Within GFN1-xTB (tight binding), Ga3Al5As8 (#156) (-1.2% equibiaxial strain in (11-20)) is found to have a strain energy Es of 2.339 meV/atom and an average of the two in-plane principal stresses (tension taken as positive) of -1.377 GPa.
K2Sn2CS (P3m1) (+4.5% shear strain between [1-100] and [0001]) was studied in PET-MAD-S 1.6 (machine-learned potential), where its strain energy Es equals 1.633 meV/atom and its shear component of the stress tensor equals 0.346 GPa.
Cd4S3Se (#25) (-0.8% equibiaxial strain in (001)) was studied in PBEsol, where its strain energy Es equals 0.590 meV/atom and its average of the two in-plane principal stresses (tension taken as positive) equals -0.382 GPa.
RhSi (P21/c) (-2.25% biaxial strain in the (001) plane) was studied in PET-OMAD-S (machine-learned potential), where its strain energy Es equals 14.55 meV/atom and its average of the two in-plane principal stresses (tension taken as positive) equals -8.153 GPa.
Ta2Se8I (I422) (-0.8% biaxial strain in the (001) plane) was studied in PBE, where its strain energy Es equals 0.780 meV/atom and its average of the two in-plane principal stresses (tension taken as positive) equals -0.318 GPa.
Cd3ZnTe2Se2 (#6) (-1.5% equibiaxial strain in (001)) was studied in Stillinger-Weber (force field), where its strain energy Es equals 3.954 meV/atom and its average of the two in-plane principal stresses (tension taken as positive) equals -1.449 GPa.
rhombohedral LaAlO3 (+3% equibiaxial strain in (11-20)) was studied in PET-OMat-S (machine-learned potential), where its strain energy Es equals 21.38 meV/atom and its average of the two in-plane principal stresses (tension taken as positive) equals 10.03 GPa.
BaSrTi2O6 (Cm) (+1.6% biaxial strain in the (010) plane, other dimensions held) was studied in MACE-MPA-0 (machine-learned potential), where its strain energy Es equals 5.329 meV/atom and its average of the two in-plane principal stresses (tension taken as positive) equals 3.895 GPa.
In4NP3 (#160) (uniaxial strain ∥ [1-100]: -3%, transverse dimensions constant) was studied in GFN1-xTB (tight binding), where its strain energy Es equals 7.306 meV/atom and its uniaxial normal stress (compression negative) equals -3.193 GPa.
Within LDA, a sheet of Ge2SSe (+1% biaxial strain in its plane) is found to have a strain energy Es of 1.658 meV/atom and a mean normal membrane stress (tension positive) of 0.711 N/m.
Si2GeSn (#160) (-1.2% equibiaxial strain in (0001)) was studied in MACE-MPA-0 (machine-learned potential), where its strain energy Es equals 2.874 meV/atom and its average of the two in-plane principal stresses (tension taken as positive) equals -1.583 GPa.
Within PBE, alpha-cristobalite SiO2 (P41212) (+2% uniaxial strain along [110]) (remark: doubtful: the reference from which the result counts may be unsound) is found to have a strain energy Es of 0.999 meV/atom and a uniaxial normal stress (compression negative) of 1.071 GPa.
Mo2S3Se (#156) (-1.5% [1-100] uniaxial strain) was studied in rSCAN (remark: doubtful: it includes the strain energy of another functional's geometry), where its strain energy Es equals 6.720 meV/atom.
Within PET-OMAD-S+D3(BJ) (machine-learned potential), Sn3S5Se (#156) ((0001)-plane biaxial strain: -2.25%, cell clamped out of plane) is found to have a strain energy Es of 11.79 meV/atom and an average of the two in-plane principal stresses (tension taken as positive) of -4.131 GPa.
Within SevenNet-0+D3(BJ) (machine-learned potential), Ba2ZrTiO6 (P4/mmm) (-3% biaxial strain in the (110) plane) is found to have a strain energy Es of 28.63 meV/atom and an average of the two in-plane principal stresses (tension taken as positive) of -11.57 GPa.
Within PET-MAD-S 1.6 (machine-learned potential), MgPb2S2Se (#71) (-1.2% equibiaxial strain in (001)) is found to have a strain energy Es of 2.308 meV/atom and an average of the two in-plane principal stresses (tension taken as positive) of -1.266 GPa.
Within PBE, an ultrathin sheet of InTe (isotropic in-plane strain of -1%) is found to have a strain energy Es of 1.615 meV/atom and a mean normal membrane stress (tension positive) of -0.557 N/m.
PbSi5C6 (#156) (-2.4% equibiaxial strain in (0001)) was studied in GFN1-xTB (tight binding), where its strain energy Es equals 20.28 meV/atom and its average of the two in-plane principal stresses (tension taken as positive) equals -11.57 GPa.
Pb2SnTiO6 (#87) (-1% equibiaxial strain in (100)) was studied in PBE, where its strain energy Es equals 2.530 meV/atom and its average of the two in-plane principal stresses (tension taken as positive) equals -2.886 GPa.
Within PBEsol, CuRh2Se4 (Fd-3m) (-1% biaxial strain in the (110) plane) is found to have a strain energy Es of 1.205 meV/atom and an average of the two in-plane principal stresses (tension taken as positive) of -1.065 GPa.
Within PBE+D4, rock salt LiCl (#225) ((001)-plane biaxial strain: +2%, cell clamped out of plane) is found to have a strain energy Es of 3.197 meV/atom and an average of the two in-plane principal stresses (tension taken as positive) of 1.466 GPa.
chalcopyrite AgInS2 (-1% equibiaxial strain in (110)) was studied in SevenNet-l3i5 (machine-learned potential), where its strain energy Es equals 1.273 meV/atom and its average of the two in-plane principal stresses (tension taken as positive) equals -0.807 GPa.
Al2CS (#160) (-2.4% equibiaxial strain in (0001)) was studied in PBE, where its strain energy Es equals 15.95 meV/atom and its average of the two in-plane principal stresses (tension taken as positive) equals -7.082 GPa.
Within PBEsol, Ba2ScTaO6 (#123) (uniaxial strain ∥ [100]: +1.5%, transverse dimensions constant) is found to have a strain energy Es of 2.826 meV/atom and a uniaxial normal stress (compression negative) of 4.634 GPa.